Computed values

Calculations on neutral Ni on the Si site (Ni<sub>Si</sub>) in fluorite-type NiSi<sub>2</sub> (24-atom simulation cell, Ni-rich chemical potentials) with WC (remark: doubtful: it includes the strain energy of another functional's geometry) yield a defect formation enthalpy ΔH<sub>f</sub> of -0.90 eV. Calculations on the neutral Pt vacancy (V<sub>Pt</sub>) in Pt1 Rh1 in R-3m, no. 166 (32-atom simulation cell, Rh-rich chemical potentials) with SevenNet-l3i5 (machine-learned potential) yield a defect formation enthalpy ΔH<sub>f</sub> of 0.70 eV. Calculations on neutral Se on the S site (Se<sub>S</sub>) (site 2 of 5) in Nb1 S5 Se3 W3 in Cm, no. 8 (supercell size: 24 atoms, reference: pure elements) with PET-MAD-S 1.6 (machine-learned potential) (remark: doubtful: it includes the strain energy of another functional's geometry) yield a defect formation enthalpy ΔH<sub>f</sub> of 0.58 eV. With SevenNet-l3i5 (machine-learned potential), we obtain for the neutral As vacancy (V<sub>As</sub>) in As1 Sb1 Sn1 Zn1 in R3m, no. 160 (supercell size: 28 atoms, reference: pure elements) a defect formation enthalpy ΔH<sub>f</sub> of 0.99 eV.